First-principles data

With DFT-r2SCAN, we obtain for B1 C1 Nb6 Si2 [C2/m, No. 12] a mass per unit volume of 7.218 g/cc, a mean NN distance of 2.283 Å, a length of lattice vector a of 10.39 Å, a length of lattice vector b of 3.367 Å, a unit-cell edge length c of 8.367 Å and a β (conventional cell) of 90.15 °. Calculations on LiBa2CuSb2 [P-6m2] with DFT-r2SCAN yield a hole conductivity effective mass (directional harmonic mean) of 0.151 mₑ.